ordered Sn1.5Ge0.5C5 (R3m, #160) / DFT-r2SCAN / formation energy: 1.28 eV per atom
Pb2Nb2O7 (C2/m) / SCAN (remark: doubtful: it includes the strain energy of another functional's geometry) / formation energy: -2.32 eV per atom
ZnTi2Te4 (C2/m, #12) / DFT-PBEsol / formation energy: -0.57 eV per atom
ZnSiPAs (Cc, #9) / PBEsol+D3(BJ) / formation energy: -0.20 eV per atom
V5RhCd2 (P-4m2, #115) / MACE-MPA-0 (machine-learned potential) / formation energy: 0.19 eV per atom
Fe4Pt3Mn (C2/m, #12) / DFT-HSE06 (remark: doubtful: it includes the strain energy of another functional's geometry) / formation energy: -0.33 eV per atom
ScPt7 (Fm-3m, #225) / r2SCAN+rVV10 (remark: doubtful: it includes the strain energy of another functional's geometry) / formation energy: -0.56 eV per atom
Nb2Co3Zn2 (R-3m), spins ferromagnetic / DFT (LDA) (remark: doubtful: it includes the strain energy of another functional's geometry) / formation energy: -0.17 eV per atom
Ta2WZrSe8 (P-6m2, #187) / rev-vdW-DF2 / formation energy: -0.81 eV per atom
AgNa4Cl5 (Immm) / PET-OMAD-S+D3(BJ) (machine-learned potential) / formation energy: -1.64 eV per atom
BeCdSnO4 (P-421m, #113) / DFT-PBEsol / formation energy: -1.62 eV per atom
LaCe2SnO (P4/mmm) / DFT-PBEsol / formation energy: -1.52 eV per atom
BaSrIrZn6 (P3m1, #156) / DFT-HSE06 / formation energy: -0.19 eV per atom
LiIrNiGa (F-43m, #216) / PET-OMat-S (machine-learned potential) / formation energy: -0.37 eV per atom
Sn7Ge4Pb (P3m1) / optB88-vdW (remark: doubtful: it includes the strain energy of another functional's geometry) / formation energy: 0.08 eV per atom
ordered MgZr0.5Ti0.5Pd2Bi2 (I-4, #82) / DFT-PBEsol / formation energy: -0.52 eV per atom